Simulation summary

MnCu2Ge (Cmcm, no. 63) | r2SCAN meta-GGA | energy of formation -0.05 eV/atom
HfNb2Ge (Cmcm) | PET-OMat-S (machine-learned potential) | energy of formation -0.43 eV/atom
PdNi3GeSi (P3m1, no. 156) | r2SCAN meta-GGA | energy of formation -0.36 eV/atom
Mn3FeIr12 (Im-3m, no. 229) | SOGGA (remark: doubtful: it includes the strain energy of another functional's geometry) | energy of formation -0.12 eV/atom
beta-zinc diphosphide (P21/c, no. 14) | HSE06 hybrid DFT | energy of formation -0.33 eV/atom; vs experiment: ZnP2 (tetragonal, P41212): formation enthalpy = -101.7 kJ/mol (298 K)
RuCo6 (R-3, no. 148) | r2SCAN+rVV10 (remark: doubtful: it includes the strain energy of another functional's geometry) | energy of formation 0.06 eV/atom
Y3GeTe2 (Immm, no. 71) | DFT (PBEsol) | energy of formation -1.34 eV/atom
Ti4Cu3 (P6/mmm, no. 191) | PET-OMAD-S (machine-learned potential) | energy of formation -0.10 eV/atom
Ag4Zn5Al (P4/mmm, no. 123) | PET-OMat-S (machine-learned potential) | energy of formation -0.04 eV/atom
Be2ZnTe3 (Cc, no. 9) | DFT (PBEsol) | energy of formation -0.36 eV/atom
ordered Ba0.5Sr0.5V2MoO8 (C2/m, no. 12) | DFT (PBEsol) | energy of formation -2.49 eV/atom
SrHOI (C2/m) | SevenNet-l3i5+D3(BJ) (machine-learned potential) | energy of formation -2.02 eV/atom
MoReS3Se (Cm, no. 8), nanosheet, 1L | optB88-vdW (remark: doubtful: it includes the strain energy of another functional's geometry) | energy of formation -0.59 eV/atom
indium tantalate (C2/m, no. 12) | WC (remark: doubtful: it includes the strain energy of another functional's geometry) | energy of formation -2.36 eV/atom
BiGaO3 (Pnma, no. 62) | r2SCAN meta-GGA | energy of formation -1.63 eV/atom
ordered FeCoSi0.25Ge0.75 (Pm, no. 6) | DFT (PBEsol) | energy of formation -0.24 eV/atom